Simulation summary

compound; space group; case; theory; remark; result
Cs2MnCl6; Fm-3m; neutral Cs vacancy, 36-atom cell; r2SCAN+rVV10; -; "net magnetic moment of the simulation cell (spin only) 13 μ_B; max. atomic spin moment m_s 2.967 μ_B"
orthorhombic Au₁₂AgIn₃; Amm2; neutral Au_In (site 2 of 2), vs. pure elements, 32 atoms/cell; r2SCAN+SOC; doubtful: it includes the strain energy of another functional's geometry; E_form 0.59 eV
rhombohedral CaGa₂As₂O₇; R32; N_O (2-fold site), 1 out of 21; SevenNet-l3i5 (machine-learned potential); -; energy of substitution 4.30 eV
β-niobium subcarbide; P3̄1m; -; r2SCAN-L; -; density of electronic states g(E) within roughly 0.4 eV on either side of the Fermi level 0.493 states/eV per atom
monoclinic Pd₄AuIn; C2/m; (100) surface plane, t_film = 4.2 Å; HSE06; -; WF 4.22 eV
tetragonal Ba₂Al₇Ge; P4̄m2; neutral V_Ge, 40-site supercell; PBEsol; -; density of electronic states g(E) within roughly 0.4 eV on either side of the Fermi level 0.312 states/eV per atom
tetragonal Ti₂NbSb; P4/mmm; (110) surface plane, t_film = 4.9 Å; r2SCAN+SOC; -; WF 4.29 eV
NiAs-type BaO; P63/mmc; (11-20) surface, 3.7 Å film; r2SCAN; -; surface energy γ 0.40 J/m^2